First-principles data

interstitial H in a-InGaZnO4 at a reduced density of 4.75 g/cm³, 168-atom sample no. 4; HSE06 (remark: a learned potential made the glass; not checked against measurements; the RPA puts such levels lower in energy); charge transition level ε(+1/-1) below the CBM using the lowest-energy site of each charge state (-1 state restricted to the hydride) -0.43 eV; CTL (+1/-1) depth from the CBM, most stable site at each charge -0.21 eV